Simulation summary

hexagonal Ti₂AlC(0001)/orthorhombic Ca₂Ga₂O₅(010) Schottky contact, fit 2
functional: r2SCAN+rVV10 with HSE06 band edges
remark: this method failed a lab check: a barrier's change between two metals on one substrate
n-type Schottky barrier: 0.317 eV
p-type Schottky barrier: 3.69 eV

P4/nmm PrSF(001) on Cmcm Ta3N5(001)
functional: r2SCAN+rVV10 with HSE06 band edges
remark: 4f levels left out
valence-band edge of PrSF above that of Ta₃N₅: -1.14 eV
conduction-band edge of PrSF above that of Ta₃N₅: -1.30 eV

hexagonal Ti(0001) with a γ′-Cu₃Al(100) overlayer
functional: r2SCAN+rVV10
W_sep: 3.97 J/m2
minimum atom–atom distance between film and substrate: 2.50 angstrom
ΔΦ (Cu₃Al relative to Ti): 0.232 eV

cubic CdS(110) on top of tetragonal BaTiO₃(100)
functional: r2SCAN+rVV10 with HSE06 band edges
valence-band edge of CdS above that of BaTiO₃: 1.56 eV
conduction-band edge of CdS above that of BaTiO₃: 0.386 eV

hexagonal Mg(0001) with a TiSi₂(001) [Fddd] overlayer
functional: r2SCAN+rVV10
W_sep: 1.66 J/m2
minimum atom–atom distance between film and substrate: 2.61 angstrom
ΔΦ (TiSi₂ relative to Mg): -0.284 eV

yttrium cobalt selenide Y₄CoSe₃ (P2/c, no. 13)
functional: r²SCAN
weight gain in the first step of aluminum uptake: 1.7 %

tetragonal Zn₃P₂(100) with a cubic ScAs(100) overlayer, fit 2
functional: r2SCAN+rVV10
remark: this method failed a lab check: work of separation
W_sep: 1.18 J/m2

Im-3m Li(110) on Pm-3m YB6(111)
functional: r2SCAN+rVV10
W_sep: 1.52 J/m2
minimum atom–atom distance between film and substrate: 2.22 angstrom
ΔΦ (Li relative to YB₆): -1.02 eV

bilayer with ZrSe₃ on top of PbI₂
functional: r2SCAN+rVV10 with HSE06 band edges
conduction-band edge of ZrSe₃ above that of PbI₂: -0.315 eV

cubic PbSe(111) with a hexagonal Si₃N₄(10-10) overlayer
functional: r2SCAN+rVV10
W_sep: 1.54 J/m2
minimum atom–atom distance between film and substrate: 2.21 angstrom
interface dipole (ID): 2.14 eV

4H SiC(10-10) with an orthorhombic AgCu₂PS₄(110) overlayer
functional: r2SCAN+rVV10
W_sep: 1.48 J/m2
minimum atom–atom distance between film and substrate: 1.92 angstrom
interface dipole (ID): -0.292 eV

R-3m RbHoSe2(0001) on F-43m GaAs(111)B
functional: r2SCAN+rVV10 with HSE06 band edges
remark: 4f levels left out
valence-band edge of RbHoSe₂ above that of GaAs: 0.00770 eV
conduction-band edge of RbHoSe₂ above that of GaAs: 1.27 eV

β-TeO₃(01-12) with an orthorhombic Si₂N₂O(110) overlayer
functional: r2SCAN+rVV10
W_sep: 2.68 J/m2
minimum atom–atom distance between film and substrate: 1.44 angstrom
interface dipole (ID): -2.75 eV

cubic BaF₂(110) with a fcc Au(111) overlayer, fit 3
functional: r2SCAN+rVV10
minimum atom–atom distance between film and substrate: 2.86 angstrom
interface dipole (ID): 1.27 eV

hexagonal K₃Sb(0001) on top of rhombohedral Bi₂Te₃(0001)
functional: r2SCAN+rVV10 with HSE06 band edges
valence-band edge of K₃Sb above that of Bi₂Te₃: 0.936 eV
conduction-band edge of K₃Sb above that of Bi₂Te₃: 1.54 eV

cubic TiN(100) with a hexagonal ZrNi₃(10-10) overlayer
functional: r2SCAN+rVV10
W_sep: 2.57 J/m2
minimum atom–atom distance between film and substrate: 1.91 angstrom
ΔΦ (ZrNi₃ relative to TiN): 2.07 eV